Calculated properties

GGA-PBEsol gives the (11-20) surface of CdGePAs (R3m) (8.1 Å film) a surface energy of 0.31 J/m².
MACE-MPA-0 (machine-learned potential) gives the (100) surface of Si2CN4 (Aea2) (13.8 Å film) a surface energy of 1.23 J/m².
PET-MAD-S 1.6 (machine-learned potential) predicts that the (100) surface of KNi₂Se₂ (I4/mmm) (thickness t = 5.8 Å) has a surface energy of 0.42 J/m².
r2SCAN meta-GGA gives the (010) surface of Nb2Cr2CN (P21/m) (7.6 Å film) (remark: doubtful: it includes the strain energy of another functional's geometry) a surface energy of 2.85 J/m².
r2SCAN meta-GGA gives the (100) surface of PdNiInSb (Pmn2₁) (thickness t = 7.3 Å) a surface energy of 1.06 J/m².
GGA-PBEsol gives the (001) surface of Ta3GeSi5 (C2) (6.6 Å film) (remark: doubtful: it includes the strain energy of another functional's geometry) a surface energy of 2.62 J/m².
GGA-PBEsol gives the (110) surface of B2 FeCo (Pm-3m) (5.9 Å film) a surface energy of 2.65 J/m².
PW91 gives the (100) surface of HfTiN (Pmn2₁) (thickness t = 7.9 Å) a surface energy of 2.50 J/m².
r²SCAN+rVV10 predicts that the (11-20) surface of LiNiOS (P3m1) (thickness t = 7.5 Å) has a surface energy of 1.30 J/m².
GGA-PBE gives the (11-20) surface of Al₂AsBi (P3m1) (thickness t = 8.5 Å) (remark: doubtful: it includes the strain energy of another functional's geometry) a surface energy of 0.32 J/m².
PBEsol+U gives the (001) surface of rock-salt nickel oxide (thickness t = 8.2 Å) (remark: doubtful: it includes the strain energy of another functional's geometry) a surface energy of -0.10 J/m².
MACE-MPA-0 (machine-learned potential) predicts that the (001) surface of rock-salt zirconium nitride (thickness t = 6.8 Å) has a surface energy of 1.42 J/m².